DFT results

HISS predicts that C on O's site with added H near the interface of amorphous SiO2 on amorphous InGaZnO4 (model 2) (6.6 Å into the amorphous InGaZnO4 from interface 1) (remark: one site in one model; includes a wider rearrangement of the stack; an unsure charge correction; a nearby site is lower; a lower state of another sort isn't counted; its depth differs with its charge; not checked against measurements) has an energy gain on capture of a free H atom (positive if bound) without change of the charge state +3 of 0.67 eV. HSE06 on r²SCAN geometries gives an O atom (bonded to 1 In and 2 Zn; to 2 In and 2 Zn without the defect; 1.92 Å from the defect) at an O vacancy with one H 2.3 Å away (charge +1; as H on metal; the missing O was bonded to 1 In, 1 Ga and 1 Zn; the metals nearest to the vacant site are In at 2.1 Å, Zn at 2.4 Å, Ga at 3.3 Å, In at 3.5 Å and Zn at 3.7 Å) in underdense amorphous InGaZnO4 of density 5.24 g/cm³ (remark: such values missed their lab check; a learned potential made the glass; includes a lasting rearrangement of the glass; the sign means little, as η is near 1) a NQCC C_Q for ¹⁷O of -5.88 MHz. r²SCAN+rVV10 on rev-vdW-DF2 geometries predicts that an ordered monolayer of the carboxylic acid C9H18O2 (R-COOH → RCOO* + H*, R = octyl, H* on a surface anion) on bare tetragonal SrTiO3(001), TiO2-ended (remark: not checked against measurements; a small difference, which magnifies errors) has an energy change per molecule added on taking the packing density from 3.30 to 4.95 per nm² (negative if energy is released) of -1.7 eV. rev-vdW-DF2 gives Ni(CH3C(O)CHC(CH2)O)(acac) adsorbed on Al-terminated Ni2Al3(10-11) (acac: acetylacetonate) a d_min(Ni–Al), adsorbate Ni to surface Al of 2.28 angstrom, a d_min(C–Al), adsorbate C to surface Al of 2.07 angstrom, a d_min(O–Al), adsorbate O to surface Al of 1.79 angstrom, a longest C-C bond length in the adsorbate of 1.52 angstrom, a length of the longest Ni-O bond within the adsorbed species of 2.18 angstrom and a length of the longest C-O bond within the adsorbed species of 1.50 angstrom. r2SCAN gives a complex of a Bi substitutional and the F interstitial in diamond cubic elemental silicon (net spin moment: 0 μB for charge +2, 1 μB for charge +1) (remark: one charge is never the lowest (negative U); the pair isn't bound at some charges; this method missed its lab check) an E(2+/1+) - E_VBM of 0.47 eV and an E_CBM - E(2+/1+) of 0.30 eV. r²SCAN+rVV10 predicts that one Ne atom in amorphous Sc2O3 (at one cell's bottleneck, in a ring of 3 Sc and 3 O atoms, centred 1.8 Å from the nearest atom of the undisturbed glass, closest contact Ne to O 2.15 Å) (remark: a learned potential made the glass) has a hopping distance for the barrier crossing of 3.6 angstrom, a maximum net displacement of a glass atom in the jump over the barrier of 0.3 angstrom, a single-jump Ea from the less stable side (coarser settings) of 1.45 eV and a barrier height of that single hop above the lower of its two minima, at coarser numerical settings of 1.66 eV. PBEsol on HSE06 geometries predicts that a complex of a substitutional Sc impurity at the Zr site and an O vacancy defect in monoclinic zirconium(IV) oxide (charge +2, spin 1/2, on the O site with 3 Zr at a mean 2.09 Å, about C1 symmetry, nucleus: Zr with 6 O at 2.03 to 2.26 Å, 3.61 Å from the atom with the most spin) (remark: the sign means little, as η is near 1) has a quadrupolar coupling constant of ⁹¹Zr of 44.5 MHz. r2SCAN gives vacancy-assisted Ag migration in TiSi (titanium monosilicide) in Pnma (on the Ti site, paired with a V_Ti, axes b < c < a) (remark: this method missed its lab check) an extrinsic diffusion activation energy (fixed vacancy concentration) of 2.86 eV. PBEsol gives the Σ11 (113)[1-10] symmetric tilt grain boundary in fluorite NiSi2 (tensile test normal to the boundary, 0 K, zero in-plane strain, 42-site bicrystal, min. width 3.8 Å, GB separation 12 Å) (remark: not checked against measurements; the boundary gave way in part first, so it may depend much on the loading steps) a change in ideal tensile strength relative to the perfect crystal pulled the same way in its primitive cell of -22.8 %. HISS predicts that an O vacancy in the near-interface region of amorphous Al2O3 on (001)-oriented bixbyite In2O3 (4.1 Å from interface 2 in a-Al2O3, coordinated by 3 Al) (remark: one site in one model; one charge is only metastable; the same calculation in HSE06 missed its lab check) has a charge-transition level (+1/0) above the valence band edge of bixbyite In2O3 of 4.55 eV. r2SCAN gives a complex of a substitutional Si impurity at the La site and the H interstitial in hexagonal lanthanum sesquioxide (charge -2, atom: O with 3 La at 2.28 to 2.33 Å, 3.5 Å from the defect) a ground-state Bader charge of O of -1.34 e and a change in O Bader charge relative to the perfect crystal of 0.02 e. r²SCAN+rVV10//rev-vdW-DF2 predicts that the reaction Al(CH3CH(CH2)CH3)(hfac)* → Al(CH3CH(CH2)CH3)* + hfac* on Al/Cu-terminated η2-CuAl(001) (axes b < c < a) (hfac: hexafluoroacetylacetonate) (remark: the same calculation in rev-vdW-DF2 missed its lab check; a lower path, on which other bonds change too, may exist; further bonds break past the saddle) has a reaction barrier measured from the adsorbed reactant of 2.10 eV. PBE0-D3(BJ)//ωB97X-D3(BJ) gives the gas-phase protolysis Rh(EtCp)(chd) + N2H4 → Rh(NH2NH)(chd) + EtCpH (EtCpH: 1-ethylcyclopentadiene, chd: 1,3-cyclohexadiene) (remark: the same calculation in ωB97M-V missed its lab check on transition metals' reaction enthalpies) a ΔH of reaction at 298 K of 146.6 kJ mol⁻¹. HSE06 gives a complex of a substitutional Be impurity at the Ga site and a substitutional Mg impurity at the Ga site in wurtzite gallium mononitride (net spin moment: 0 μB for charge 0, 1 μB for charge -1) (remark: one charge is never the lowest (negative U); the spin is unsure; from an extrapolated curve; such values missed their lab check) an energy released on relaxing charge state 0 from the equilibrium geometry of charge state -1 to its own of 0.77 eV and an energy released on relaxing charge state -1 from the equilibrium geometry of charge state 0 to its own of 3.43 eV. DD-PBE0 on HSE06 geometries gives a complex of a substitutional Ge impurity at the Al site and a substitutional Y impurity at the Al site in w-aluminium nitride (charge 0, spin 1/2, about C1 symmetry, nucleus: N with 3 Al at 1.87 to 1.92 Å and 1 Ge at 1.95 Å, 1.95 Å from the atom with the most spin) (remark: this charge is never the stable one) an a_iso(¹⁴N) of 62.9 MHz, an axial part b of the ¹⁴N hyperfine interaction (A∥ = a_iso + 2b) of 5.60 MHz, a ¹⁴N NQCC of 1.63 MHz and a ∫(ρ↑ − ρ↓) dV over the atom's Voronoi cell of 0.127 electrons. PBEsol ΔSCF on r²SCAN+rVV10 geometries predicts that a surface O atom (bonded to H and 3 Cu; 0.1 Å below the adsorbate-free surface's top heavy atom) beside reacted HBr (split into Br (on Cu) and H (on O)) on bare (111) face of Cu2O (coverage 0.81 × 10¹⁴ cm⁻²) (remark: its lab check passed, but had no case like this; another termination may be more stable; the surface is metastable, as it has a lower form; includes a rearrangement of the slab; other products may be lower) has an O 1s binding energy (referenced to the vacuum level of the adsorbate-free surface, calibrated to one measured line) of 538.00 eV and an EB(O 1s) − EB(substrate O 1s) of 1.99 eV. rev-vdW-DF2 gives MoO2(acac)2 adsorbed on Mo(110) precovered with 4.6 NH per nm² (1.75 nm² cell, acac: acetylacetonate) an adsorbate net charge from Bader charge analysis of -2.56 e, a work function change upon adsorption, ΔΦ of -0.34 eV and a maximum harmonic vibrational wavenumber of the adsorbate of 3098 cm^-1. RPBE//rev-vdW-DF2 predicts that the reaction SiH3CH3* → SiH2CH3* + H* on Si-terminated tetragonal MoSi2(112) precovered with 4.0 N(CH3)2 per nm² (1.24 nm² cell) (remark: the barrier may be too high, as the path starts above the reactants' lowest state; the saddle has no imaginary mode on a rigid slab; the barrier may be too low, as DFT didn't follow the whole path; the reactant is unbound in this method, so this means little) has a reaction barrier measured from the adsorbed reactant of 1.84 eV. r2SCAN predicts that a Ga atom (bonded to 4 O; 3.84 Å from the defect) at an O vacancy holding one H (charge -1; as H on metal; the missing O was bonded to 1 In and 2 Ga; nearest metals Ga at 1.3 Å, Ga at 1.8 Å, In at 2.4 Å, Ga at 3.1 Å and Ga at 3.6 Å) in amorphous In-Ga-O with In:Ga = 1:5 (remark: not checked against measurements; a learned potential made the glass; the structure isn't a minimum in HSE06; it may ionize in a larger cell; metals trap two of the electrons, and in HSE06 such forms are almost never as stable as charge +1; without the cell's charged background, about 0.2 eV higher per unit of positive charge; with the core hole its sign may differ) has an initial-state contribution to the Ga 1s binding energy shift from the average over Ga atoms in the defect-free film of -0.25 eV and an initial-state ΔBE(Ga 1s) vs. the same atom without the defect of -0.13 eV. r2SCAN predicts that a Ga atom (bonded to 4 O at 1.82 to 1.90 Å) in amorphous In-Ga-O with In:Ga = 1:1 (defect-free quenched configuration #7) (remark: such values missed their lab check; a learned potential made the glass) has a ⁷¹Ga NMR quadrupolar coupling parameter C_Q of -14.4 MHz and a quadrupolar asymmetry of 0.79. rev-vdW-DF2 with HSE06 band edges predicts that a substitutional Rh impurity at the Ca site in CaF2 (calcium difluoride) in Fm-3m (chemical potentials referenced to the elemental phases) (remark: not checked against measurements) has a ΔHf (EF = E_VBM + Eg/2) of 9.39 eV and an energetically most favorable charge state, Fermi level halfway between VBM and CBM of 0.00 e. r2SCAN predicts that a Ga atom (bonded to 4 O; 2.52 Å from the defect) at interstitial H (charge -1; as a hydroxyl; nearest metals Ga at 2.4 Å, Ga at 2.5 Å, Zn at 2.5 Å, In at 2.7 Å and In at 2.7 Å) in a-InGaZnO (In:Ga:Zn = 3:2:1) (remark: not checked against measurements; a learned potential made the glass; it may ionize in a larger cell; metals trap two of the electrons, and in HSE06 such forms are almost never as stable as charge +1; without the cell's charged background, about 0.2 eV higher per unit of positive charge; with the core hole its sign may differ) has an initial-state contribution to the Ga 1s binding energy shift from the average over Ga atoms in the defect-free film of -0.42 eV and an initial-state ΔBE(Ga 1s) vs. the same atom without the defect of -0.03 eV. r2SCAN gives the Ru interstitial in magnesium aluminium oxide spinel in Fd-3m (remark: this charge state isn't settled) a Q_Bader(Ru), q = 0 of -0.35 e. r²SCAN+rVV10//rev-vdW-DF2 gives cyclo[C(CH2)CCHCHCH] adsorbed on Si-terminated PtSi(011) (axes b < a < c) precovered with 15.8 Si per nm² (supercell area of 1.58 nm²) (remark: the same calculation in rev-vdW-DF2 missed its lab check on clean surfaces; the surface itself rearranges; the search may have missed a lower arrangement of the layer) a formation energy referenced to gas-phase CH4 and H2 of 6.65 eV and a change in adsorption energy relative to the clean surface (positive = weaker binding) of -0.13 eV.